Within DFT-PBEsol, V substituting for Nb in Hf2Zr3NbN6 (space group P3m1) (1 in 4) is found to have a substitution energy of 1.02 eV.